Calculated properties

Crystal	Space group	Case	Theory	Remark	Result
α-cristobalite SiO2(101) with 4.9 single silanols per nm²	-	band of the O-H stretch of weakly hydrogen-bonded OH bonded to Si (the lower in wavenumber of 2 such; 3 modes per cell) at the reacting site before the step O-H* + Hf(OiPr)4 → O-Hf(OiPr)3* + iPrOH, 1.6 nm² cell	r2SCAN+rVV10	not checked against measurements	IR intensity per cell with the field normal to the surface 53 km/mol
amorphous In-Ga-Zn oxide (In:Ga:Zn = 1:4:1)	-	O atom (bonded to 1 In and 2 Ga; 2.82 Å from the defect) at an O vacancy (charge +2; the missing O was bonded to 2 Ga and 1 Zn; nearest metals Ga at 2.0 Å, Ga at 2.3 Å, Ga at 2.6 Å, Zn at 2.7 Å and In at 3.4 Å)	HSE06 on r2SCAN geometries	such values missed their lab check; a learned potential made the glass; includes a lasting rearrangement of the glass	¹⁷O NMR quadrupolar coupling parameter C_Q 6.30 MHz
decomposition of surface-bound AlH(CH2CHCH2) to surface-bound AlH and CH2CHCH2 on aluminum-terminated NiAl(100)	-	-	r2SCAN+rVV10//rev-vdW-DF2	the same calculation in rev-vdW-DF2 missed its lab check; no saddle, as the path falls straight to the products	Ea along the proposed path (from the adsorbed reactant) 0.00 eV
pristine Co(0001) surface	-	reaction Ti(NMe2)3* → Ti(NMe2)2* + NMe2* (further dissociation; following Ti(NMe2)4 → Ti(NMe2)3* + NMe2*; the grafted Ti is bonded to three Co of the surface), 0.84 nm² supercell	r2SCAN+rVV10	-	TS bond length of the Ti–N bond that is cleaved 3.41 Å; lower bound on the imaginary vibrational wavenumber of the transition state 92 cm^-1
gaseous SO2Br	-	name: bromodioxosulfur	G0W0@ωB97X-D3(BJ)//ωB97X-D3(BJ)	not checked against measurements	vertical ionization energy from occupied level 7 (counted from the HOMO, degenerate levels as one) 13.7 eV; vertical ionization energy from occupied level 8 (counted from the HOMO, degenerate levels as one) 14.0 eV; vertical ionization energy from occupied level 9 (counted from the HOMO, degenerate levels as one) 16.7 eV; vertical ionization energy from occupied level 10 (counted from the HOMO, degenerate levels as one) 16.7 eV; vertical ionization energy from occupied level 11 (counted from the HOMO, degenerate levels as one) 17.1 eV; vertical ionization energy from occupied level 12 (counted from the HOMO, degenerate levels as one) 17.4 eV
supported Fe_3 cluster on bare β-phase Si3N4(0001)	-	most stable 3D or vertical isomer	r2SCAN+rVV10	an atom lies within the surface; the surface is metastable, as it has a lower form	shortest Fe-Fe distance in the cluster 2.34 Å; d_min to surface N 1.91 Å; sum of the Bader charges of the cluster atoms 1.91 e; net spin magnetisation of the cluster by Hirshfeld partitioning 10.4 μ_B; cluster–support adhesion energy, E_adh (gas-phase cluster fixed in the adsorbed geometry as reference, positive for binding) 8.91 eV
α-Al2O3	R-3c	Y on Al's site next to Zr on Al's site, charge -1, spin 1, about C1 symmetry, nucleus: Zr with 6 O at 2.09 to 2.22 Å, part of the defect and with the most spin	PBEsol on HSE06 geometries	hardly checked against measurements for such a metal; the orbital term is left out, and may be large; the isotropic part lacks core polarization	Zr-91 spin-dipolar hyperfine constant A_dip (A∥ = A_iso + 2A_dip) -12.3 MHz
Sc(acac)3 adsorbed on Al/Sc-terminated Al3Sc(111) precovered with 4.9 CH3 per nm²	-	2.03 nm² cell, acac: acetylacetonate	r2SCAN+rVV10//rev-vdW-DF2	the same calculation in rev-vdW-DF2 missed its lab check on clean surfaces	energy of adsorption (negative = exothermic) -1.62 eV
Cu(100), with half a layer of Cl in fourfold hollows (c(2×2))	-	recoil ejection of CuCl from the surface, recoil of 6.222 eV along the outward normal given to the entire CuCl group with the ligands it shares with neighbours, 8 Cu–Cu, 1 Cu–Cl and 3 Cl–Cu surface bonds, Cu 1.66 Å beneath the top atom, cell area 1.01 nm², 0 K, one trajectory	r2SCAN molecular dynamics	-	ΔPE at 134.57 fs 3.12 eV; ΔPE at 162.53 fs 3.47 eV; ΔPE at 194.78 fs 3.83 eV; ΔPE at 236.71 fs 4.44 eV; ΔPE at 294.49 fs 4.62 eV
the gas-phase protolysis Sc(acac)3 + HCl → Sc(acac)2Cl + Hacac	-	Hacac: acetylacetone (enol), acac: acetylacetonate	PBE0-D3(BJ)//ωB97X-D3(BJ)	the same calculation in ωB97M-V missed its lab check on activation energies; the saddle lies below the separated products	ΔH‡(298 K) relative to separated reactants on the singlet surface -2.0 kJ/mol
surface-bound F atom on the Sc-terminated ScSi(010) slab	-	axes c < a < b, the most weakly bound atom of an adsorbed layer of 10.3 F atoms/nm² (6 per cell), with the others left on the surface, most stable site	rev-vdW-DF2	-	F local vibrational mode (LVM) frequency, lowest of three, host frozen 164 cm^-1; middle of the three vibrational frequencies of F (host atoms fixed) 251 cm^-1; F vibrational frequency (highest of three modes, frozen lattice) 299 cm^-1
amorphous In-Ga oxide (In:Ga = 1:2)	-	Ga atom (bonded to 4 O at 1.87 to 1.91 Å), defect-free, quenched sample 5	r2SCAN	such values missed their lab check; a learned potential made the glass	C_Q(⁷¹Ga) 12.2 MHz; EFG tensor asymmetry 0.62
gaseous TaH(SiH3)2Cp2	-	-	ωB97X-D3(BJ)	-	total dipole moment 5.92 D
interstitial oxygen near the interface between amorphous Al2O3 and the underlying amorphous InGaZn4O7	-	on the a-Al2O3 side, 0.1 Å from interface 1, bonds: 2 O at charge +2, 2 Al and 3 Zn at charge -2	TASK	one site in one model; one charge is only metastable; the glass itself may hold the carrier; its depth differs with its charge; the same calculation in HSE06 missed its lab check	thermodynamic charge-state transition energy (+2/+1) measured from the valence band top of amorphous InGaZn4O7 -0.53 eV
aqueous equilibrium [Hf(OH)4(H2O)2] + C4H4O4 + H2O ⇌ [Hf(C4H2O4)(OH)2(H2O)5]	-	ligand, in any protonation state: maleate	ωB97M-V/SMD//B3LYP-D4 with no outer waters	not checked against measurements, and ωB97M-V/SMD's mean absolute error on binding constants is 9.3 log units	logarithmic equilibrium constant log K at 25 °C 3.9; standard Gibbs energy of reaction (ΔrG°) at 25 °C -22.3 kJ/mol
GaAs	-	Na_{Ga} center, charge -1, spin 1/2, about C3v symmetry, nucleus: As with 3 Ga at 2.44 Å and 1 Na at 2.68 Å, with the most spin	DD-PBE0 on HSE06 geometries	the isotropic part lacks core polarization	⁷⁵As isotropic hfcc 32.1 MHz; ⁷⁵As anisotropic hyperfine constant b (A∥ = a + 2b) 163 MHz
tetragonal SrTiO3	I4/mcm	Al on Ti's site, net spin 2 μB at charge +1 and 1 μB at charge 0	HISS	one charge is never the lowest (negative U); depends on the cell's size; may include a distortion of the host itself	offset ΔQ of the potential energy curve minima for charge states +1 and 0 2.76 amu^½ Å; peak atomic displacement for the +1/0 charge-state pair 0.18 Å
hexagonal SiC (4H, P6₃mc) containing 7.6×10²⁰ Be atoms/cm³ in place of 1.56% of the Si atoms	-	neutral dopant in a periodic supercell, hexagonal site with 4 C neighbors, undoped r2SCAN lattice parameters, 3m site symmetry, without SOC	HSE06 on r2SCAN geometries	not checked against measurements; another form is close in energy, and other methods may prefer it; its carriers are neither clearly free nor bound; the valence band edge is ill-defined	doping-induced energy shift of the lowest VBM sublevel, minority spin -0.112 eV; spectral weight of the lowest VBM-derived level (minority spin) 67 %; energy shift on doping of the second-lowest component of the split valence band maximum in the minority-spin channel 0.722 eV; spectral weight of the next-to-lowest minority-spin level formed by the splitting of the top of the valence band 31 %
silicon-doped, cation-deficient Al0.75Sc0.25N, hexagonal BN-like polymorph with planarity enforced, 6.25% dopant and 2.08% compensating vacancies on cation sites	-	epitaxially strained to the (0001) plane of the wurtzite phase at +3% biaxial strain, single Al32Sc12Si3N48 SQS	r2SCAN+rVV10	not checked against measurements	a-axis lattice constant 3.309 Å; lattice constant c 4.346 Å
AlN(0001) with Al on-top site coverages θ(OH) = 0.75 and θ(H2O) = 0.25	-	band of the Al-O stretch of OH bonded to Al (mixed with the motion of the slab's own bonds; the lower in wavenumber of 2 such; 8 modes per cell), 1.0 nm² surface cell	r2SCAN+rVV10	not checked against measurements; the slab has an unscreened polarization field; noisy force constants	IR intensity per cell with the field normal to the surface 7.4 km/mol
Si	-	Ga_{Si}–Pt_{Si} complex, charge 0, spin 1/2, about Cs symmetry, nucleus: Pt with 3 Si at 2.33 to 2.35 Å and 1 Ga at 2.50 Å, part of the defect and with the most spin	HSE06	transition-metal guests' couplings missed their lab check; much of the isotropic part may be the PAW potential's error; the orbital term is left out, and may be large	isotropic hfcc for ¹⁹⁵Pt -345 MHz
interstitially incorporated Zn in amorphous GeO2	-	EF = Eg/2 above the VBM	r2SCAN+rVV10 on r2SCAN geometries	not checked against measurements; a learned potential made the glass	most stable charge state 2 e
the reaction Si3H8* → SiH3SiHSiH3* + H* on Co/Si-terminated CoSi(100) precovered with 1.9 (Cp) per nm²	-	1.56 nm² cell	r2SCAN+rVV10//rev-vdW-DF2	the same calculation in rev-vdW-DF2 missed its lab check on clean surfaces' barriers; the slab's lower magnetic state isn't used	Ea,rev (from separately adsorbed products) 0.92 eV; energy of the activated complex relative to the reactant in the gas phase -3.24 eV
S vacancy with added F near the interface of amorphous SiO2 on monolayer MoS2	-	z = 1.5 Å into the MoS2 monolayer, with z = 0 at interface 1	HSE06+D3(BJ)	one site in one model	M_tot (spin) for charge state +1 0.00 μ_B; length of the shortest bond formed by the F atom, with Mo, charge state +1 2.194 Å; intrinsic atomic orbital (IAO) partial charge of F in charge state +1 -0.49 e
wurtzite GaN	P63mc	Fe on Ga's site next to a vacancy of N, net spin 5 μB at charge +3 and 4 μB at charge +2, in a metastable form at charge +2	DD-r2SCAN + one-dimensional multiphonon theory with HSE06 coupling	other routes probably dominate; the repulsion is overstated; such values missed their lab check badly, and real capture can be far faster	hole capture cross-section σp at 300 K via direct multiphonon emission, defect charge q = +2 before capture 1.6e-21 cm²
Al2O3 on cation-terminated In0.5Ga0.5As(001)	-	Ga atom (bonded to 1 O at 1.83 Å and 2 As at 2.45 to 2.47 Å; 3.2 Å from the defect's centre; 0.6 Å into the In0.5Ga0.5As from the interface) at an O vacancy (charge 0; 0.8 Å into the amorphous Al2O3 from the interface) in a stack	HSE06 ΔSCF	atoms' shifts narrowly missed their lab check; one small model of the interface; the alloy is an ordered stand-in; atoms move off their sites	XPS binding-energy shift of Ga 2p from the same atom's defect-free value 0.15 eV
amorphous oxide of In and Zn in the atomic ratio 1:3	-	O atom (bonded to 2 In and 2 Zn at 2.01 to 2.21 Å), sample 5, generated by quenching, no defect introduced	r2SCAN	such values missed their lab check; a learned potential made the glass	¹⁷O NMR quadrupolar coupling parameter C_Q 1.79 MHz; EFG tensor asymmetry 0.04
amorphous oxide of In and Ga in the atomic ratio 1:5	-	O atom (neighbours Ga at 1.88 Å (which has 5 O), Ga at 1.89 Å (5 O), Ga at 1.98 Å (4 O); 2.93 Å from the defect) at an O vacancy (charge 0; the missing O was bonded to 3 Ga; nearest metals Ga at 1.4 Å, Ga at 1.7 Å, Ga at 2.8 Å, Ga at 3.1 Å and Ga at 3.3 Å)	r2SCAN with half a core hole	such values missed their lab check; a learned potential made the glass; includes a lasting rearrangement of the glass	ΔE_onset (O K-edge XAS, relative to the same atom without the defect) -1.07 eV; O K-edge XAS spectral centroid relative to that of the same atom in the absence of the defect -0.05 eV
ZnTe	-	Bi_{Te} center	DD-RSH-CAM	spin-orbit coupling matters here, and is left out; this method missed its lab check	donor level (1+/0) above Ev 0.31 eV; donor level (1+/0) below Ec 2.49 eV; acceptor level (0/1−) above Ev 0.76 eV; acceptor level (0/1−) below Ec 2.05 eV
clean RuO2(110) surface	-	ordered monolayer of the thiol C4H10S (R-SH → RS* + H*, R = butyl, H* on a surface anion), 1-molecule cell, 2.55 molecules/nm²	rev-vdW-DF2	this kind of calculation missed its lab check; r2SCAN+rVV10's magnetism here may be an artefact; without spin, though the layer may be magnetic	ML thickness (top atom of uncoated substrate to top atom of film, leaving out H) 3.1 Å
a single Cu adatom at an A step (with a square microfacet) of Re(0001)	-	-	r2SCAN+rVV10	this method missed its lab check on barriers	Ed on the upper terrace (hop mechanism) 0.178 eV; ledge diffusion barrier, hopping at the foot of the step 0.650 eV; hopping barrier for interlayer transport down the step, measured from the upper-edge site 0.373 eV; excess energy of the hop-down transition state over the terrace-hop transition state 0.279 eV; interlayer diffusion barrier by the exchange (push-out) mechanism, from the upper step edge 0.743 eV; Ehrlich–Schwoebel barrier for exchange (step-descent saddle energy minus terrace saddle energy) 0.649 eV
bare ZrN(100) following bromine adsorption, 9.5 × 10¹⁴ cm⁻² Br added	-	reaction HBr(g) → Br(surface) + 1/2 H2(g), 0.84 nm² supercell	r2SCAN+rVV10	not checked against measurements	average ΔE of reaction over the coverage range from zero to the present coverage -1.93 eV